Calculated properties

PBEsol gives AlTi2 (Cmcm) a formation energy of -0.31 eV/atom.

LDA gives Sb2SSe2 (R3m) (remark: doubtful: it includes the strain energy of another functional's geometry) a formation energy of -0.29 eV/atom.

PBEsol gives MgHg3CdSe5 (C222) a formation energy of -0.49 eV/atom.

LAK gives AlGaIn2Sb4 (R3m) (remark: doubtful: it includes the strain energy of another functional's geometry) a formation energy of -0.26 eV/atom.

r2SCAN predicts that InCr (P4/nmm) (remark: not the ground state; doubtful) has a formation energy of 0.45 eV/atom.

PBEsol+D3(BJ) predicts that Na3SbO4 (trisodium antimonate) (I-43m) has a formation energy of -1.58 eV/atom. As measured, Na3SbO4 (phase not stated) has a formation enthalpy of -352 kcal/mol, or -1.91 eV/atom (298 K).

r2SCAN gives V4WNb5 (P4/mmm) a formation energy of 0.05 eV/atom.

MACE-MPA-0 (machine-learned potential) predicts that AlAg4Sc5 (P4/mmm) has a formation energy of -0.32 eV/atom.

PET-MAD-S 1.6 (machine-learned potential) predicts that Zr4ZnCdC2 (P-6m2) has a formation energy of -0.65 eV/atom.

LDA gives C18H14O2Se2 (P-1) (remark: doubtful: it includes the strain energy of another functional's geometry) a formation energy of -0.01 eV/atom.

LDA predicts that SnLa2MgO6 (R-3) has a formation energy of -3.21 eV/atom.

r2SCAN+rVV10 gives CdGeIn2O5 (P3m1) a formation energy of -1.37 eV/atom.